Computed values

| Crystal | Symmetry | Functional | Result |
|---|---|---|---|
| C₁₇H₁₇NO₅ | P1̄ | r2SCAN+rVV10 | calculated least direct gap 3.29 eV |
| GeSiF₆ | Fmmm | DFT-HSE06 | calculated least direct gap 6.37 eV; calculated band gap with spin-orbit coupling 5.92 eV |
| Li2CdP4O12 | Pnma | DFT-r2SCAN | calculated least direct gap 5.51 eV |
| UHCl₆ | P1̄ | DFT-HSE06 | calculated least direct gap 3.60 eV |